First-principles data

With r2SCAN+rVV10, we obtain for VYS₄ (space group P-1) a layer thickness between outermost atomic planes of 5.18 Å, an interlayer spacing in the crystal of 6.78 Å and a min. interlayer contact length of 3.44 Å.

With r2SCAN+rVV10, we obtain for RhLiCl₄ (space group P2/m) a layer thickness between outermost atomic planes of 2.64 Å, an interlayer spacing in the crystal of 5.57 Å and a min. interlayer contact length of 3.51 Å.

Calculations on TaTi₃S₈ (space group R-3m) with r2SCAN+rVV10 yield a layer thickness between outermost atomic planes of 2.89 Å, a layer strain upon isolation from the bulk of 0.0 %, an interlayer spacing in the crystal of 5.95 Å and a min. interlayer contact length of 3.62 Å.

With r2SCAN+rVV10, we obtain for VTeSe₄ (space group P-1) a layer thickness between outermost atomic planes of 3.77 Å, an interlayer spacing in the crystal of 5.48 Å and a min. interlayer contact length of 3.39 Å.

With r2SCAN+rVV10, we obtain for MoSe₂ (molybdenum(IV) selenide) (space group P6₃/mmc) a layer thickness between outermost atomic planes of 3.31 Å, a layer strain upon isolation from the bulk of -0.2 %, an interlayer spacing in the crystal of 6.61 Å and a min. interlayer contact length of 3.81 Å.

With r2SCAN+rVV10, we obtain for VFe₂S₃ (space group P2₁/m) a layer thickness between outermost atomic planes of 3.10 Å, an interlayer spacing in the crystal of 5.79 Å and a min. interlayer contact length of 3.49 Å.

With r2SCAN+rVV10, we obtain for Nb2NiSe5 (space group Cmcm) a layer thickness between outermost atomic planes of 4.26 Å, a layer strain upon isolation from the bulk of 0.0 %, an interlayer spacing in the crystal of 6.45 Å and a min. interlayer contact length of 3.72 Å.

With r2SCAN+rVV10, we obtain for C₄H₆DyFO₆ (space group C2/m) a layer thickness between outermost atomic planes of 8.49 Å, an interlayer spacing in the crystal of 7.69 Å and a min. interlayer contact length of 1.89 Å.

Calculations on TaIrTe₄ (tantalum iridium tetratelluride) (space group Cm) with r2SCAN+rVV10 yield a layer thickness between outermost atomic planes of 3.87 Å, an interlayer spacing in the crystal of 6.74 Å and a min. interlayer contact length of 3.89 Å.

With r2SCAN+rVV10, we obtain for As₂Se₃ (arsenic(III) selenide) (space group P2₁/m) a layer thickness between outermost atomic planes of 6.83 Å, an interlayer spacing in the crystal of 9.65 Å and a min. interlayer contact length of 3.69 Å.

Calculations on TiTaTe4 (space group P2/m) with r2SCAN+rVV10 yield a layer thickness between outermost atomic planes of 3.52 Å, a layer strain upon isolation from the bulk of 0.0 %, an interlayer spacing in the crystal of 6.96 Å and a min. interlayer contact length of 4.04 Å.

With r2SCAN+rVV10, we obtain for TaS2 (space group R-3m) a layer thickness between outermost atomic planes of 3.04 Å, a layer strain upon isolation from the bulk of 0.2 %, an interlayer spacing in the crystal of 6.08 Å and a min. interlayer contact length of 3.61 Å.